bond-breaking step that turns adsorbed CH3C into adsorbed CH2C plus hydrogen adatom on Al/Ir-terminated IrAl(110)
functional: rev-vdW-DF2
remark: this method missed its lab check
activation energy from the adsorbed reactant: 0.82 eV

the reaction CHCCHCCH* → CHCCH* + CHC* on Mo(321)
functional: optB88-vdW//rev-vdW-DF2
remark: the same calculation in rev-vdW-DF2 missed its lab check
activation energy from the adsorbed reactant: 0.93 eV

decomposition of CH3NH2* into CH2NH2* and H* over Si/Ti-terminated TiSi2(131) in the C54 phase (lattice constants ordered a < b < c)
functional: optB88-vdW//rev-vdW-DF2
remark: the same calculation in rev-vdW-DF2 missed its lab check
activation energy from the adsorbed reactant: 1.02 eV
Ea,app (from the gas-phase reactant): -0.64 eV

the reaction CH4* → CH3* + H* on Ir(211)
functional: rev-vdW-DF2
remark: this method missed its lab check
activation energy from the adsorbed reactant: 0.23 eV
Ea,app (from the gas-phase reactant): 0.01 eV

elementary step SiH2Cl2* → SiHCl2* + H* on the Si-terminated (011) surface of IrSi (axes b < a < c)
functional: rev-vdW-DF2
remark: this method missed its lab check
activation energy from the adsorbed reactant: 0.04 eV
Ea,app (from the gas-phase reactant): -0.41 eV

the reaction acac* → CH3CCHC(CH3)O* + O* on Al-terminated θ-CuAl2(001), acac: acetylacetonate
functional: rev-vdW-DF2
remark: this method missed its lab check; the surface itself rearranges
activation energy from the adsorbed reactant: 0.16 eV

bond scission of adsorbed CH2CHCH2O that gives CH2CHCH2* and O* on ruthenium (0001)
functional: optB88-vdW//rev-vdW-DF2
remark: the same calculation in rev-vdW-DF2 missed its lab check
activation energy from the adsorbed reactant: 0.55 eV

reaction Ta(N(CH3)2)(NH)* → Ta(HN(CH3)2)N* on N-terminated ε-TaN(10-11)
functional: rev-vdW-DF2
remark: this method missed its lab check
activation energy from the adsorbed reactant: 1.65 eV

reaction NbH3Cp2* → NbH2Cp2* + H* on Si-terminated NbSi2(10-12) precovered with 4.9 I per nm², 2.05 nm² cell
functional: RPBE//rev-vdW-DF2
remark: the surface itself rearranges; the barrier may be far too high, as the path may not begin at the reactant's lowest pose; the layer rearranges into a higher form than its reference, and a lower one may exist; the reactant is unbound in this method, so this means little
activation energy from the adsorbed reactant: 2.71 eV

CH3CH2OH* dissociation to CH3CHOH* + H* on CO/Rh(111) with 9.9 CO species/nm², 1.01 nm² cell
functional: RPBE//rev-vdW-DF2
remark: the barrier may be too high, as the path starts above the reactants' lowest state; the barrier may be too low, as DFT didn't follow the whole path; the reactant is unbound in this method, so this means little
activation energy from the adsorbed reactant: 0.67 eV

CHCHO(ads) → HCO(ads) + CH(ads) on Co(0001)
functional: optB88-vdW//rev-vdW-DF2
remark: the same calculation in rev-vdW-DF2 missed its lab check
activation energy from the adsorbed reactant: 0.73 eV

dissociation step HF(a) → F(a) + H(a) on CsCl-type RuSi(110) terminated by both Ru and Si
functional: RPBE//rev-vdW-DF2
activation energy from the adsorbed reactant: 0.77 eV
Ea,app (from the gas-phase reactant): 0.72 eV

the reaction Hf(N(CH3)2)4* → Hf(CH3NCH2)(N(CH3)2)3* + H* on Hf/N-terminated HfN(100)
functional: RPBE//rev-vdW-DF2
remark: the program warned about an electronic state; the barrier may be too low, as DFT didn't follow the whole path
activation energy from the adsorbed reactant: 0.45 eV
Ea,app (from the gas-phase reactant): 0.33 eV

dissociation of Mo(NH2)(HF)* into Mo(NH2)* and HF* on Mo/N-terminated β-Mo2N(001)
functional: r2SCAN+rVV10//rev-vdW-DF2
remark: the same calculation in rev-vdW-DF2 missed its lab check; only an estimate, as no saddle converged
activation energy from the adsorbed reactant: 0.33 eV

C2H6* dissociation to 2 CH3* on the Al/Sc termination of Al3Sc(111)
functional: optB88-vdW//rev-vdW-DF2
remark: the same calculation in rev-vdW-DF2 missed its lab check
activation energy from the adsorbed reactant: 2.60 eV
Ea,app (from the gas-phase reactant): 2.26 eV

the reaction CNH2* → NH2* + C* on Ni(111)
functional: optB88-vdW//rev-vdW-DF2
remark: the same calculation in rev-vdW-DF2 missed its lab check
activation energy from the adsorbed reactant: 1.84 eV